Simulation summary

bare (0001) face of ruthenium, reaction HexSH → C6H13S* + H* (HexSH = hexanethiol), supercell area of 1.01 nm² by rev-vdW-DF2//r2SCAN+rVV10 (remark: not checked against measurements) => energy change of reaction from isolated reactants to adsorbed products -3.30 eV
a-SiO2 slab with 4.1 surface OH per nm², reaction O-H* + HfCp(NMe2)3 → O-Hf(C5H5)(NMe2)2* + HNMe2 (HfCp(NMe2)3 = (cyclopentadienyl)tris(dimethylamido)hafnium) at a full inhibitor layer of acetic acid (bound by AcOH + OH* → C2H3O2* + H2O; 3.4 per nm²), less one molecule per cell,, supercell area of 1.45 nm² by rev-vdW-DF2//r2SCAN+rVV10 (remark: not checked against measurements; one patch of a glass that a learned potential made; the slab has a lower form) => energy change of reaction from isolated reactants to adsorbed products -1.36 eV, ΔEr for non-interacting reactants going to non-interacting products -1.07 eV
reaction AlH(CH3)2Cl* + RuCl(CO)3* → Ru(CH3)Cl(CO)3* + AlH(CH3)Cl* on the Al-terminated RuAl(100) surface by optB88-vdW//rev-vdW-DF2 (remark: this method puts whole depositions too far uphill) => reaction energy with each species adsorbed separately 0.73 eV
surface reaction CHCHCHCHCCC(ads) + O(ads) → CCHCHCHCCC(ads) + OH(ads) on Mo(110) by RPBE//rev-vdW-DF2 (remark: not checked against measurements) => reaction energy with each species adsorbed separately 0.67 eV
reaction of adsorbed CH3OH with adsorbed Cl to give adsorbed CH3O and adsorbed HCl on Rh(111) pre-covered with 6.0 Cl atoms per nm², A = 1.01 nm² by RPBE//rev-vdW-DF2 (remark: not checked against measurements) => reaction energy with each species adsorbed separately 1.16 eV
reaction Si(CH3)2(OC(CF3)(CHC(CF3)(O)))* → hfac* + Si(CH3)2* on Ir(111), hfac: hexafluoroacetylacetonate by optB88-vdW//rev-vdW-DF2 (remark: not checked against measurements) => reaction energy with each species adsorbed separately 0.41 eV
amorphous Si3N4 with 4.3 NH2 and 4.3 NH per nm², reaction [C5H7O2]* + Mo(C6H6)2 → [C5H7O2]Mo(C6H6)* + C6H6 at a full inhibitor layer of acetylacetone (enol) (bound by Hacac + NH2* → C5H7O2* + NH3; 3.4 per nm²), 1.16 nm² cell by r2SCAN+rVV10 (remark: not checked against measurements; a structure isn't fully relaxed; its edge-sharing tetrahedra may be unusually reactive; one patch of a glass that a learned potential made; the slab has a lower form) => energy change of reaction from isolated reactants to adsorbed products 0.69 eV, ΔEr for non-interacting reactants going to non-interacting products 1.18 eV
Ge(100)-p(2×2) (bare surface, buckled dimers), reaction AsH3 → AsH2* + H*, supercell area of 1.28 nm² by optB88-vdW//r2SCAN+rVV10 (remark: not checked against measurements) => energy change of reaction from isolated reactants to adsorbed products -1.26 eV